Computed values

formula, symmetry, system, functional, remark, result
CaNi2O5, Cmcm, "Cu substituting for Ni, 25% Cu", LDA, not the ground state; doubtful, total spin moment per cell 3.986 μB
ZrTaN3, "Pnma, orthorhombic", "substitutional germanium on the tantalum site, 1 of 8 replaced", r2SCAN, -, total spin moment per cell 1 μB; max. atomic spin moment ms 0.602 μB
rutile MgF2, P42/mnm, "O substituting for F, 3.12% O", PBEsol, -, total spin moment per cell 1 μB; max. atomic spin moment ms 0.779 μB
Zn4SSe3, "P-4m2, tetragonal", "substitutional arsenic on the selenium site (site 2 of 2), 1 of 12 replaced", r2SCAN, doubtful, total spin moment per cell 0.333 μB; max. atomic spin moment ms 0.100 μB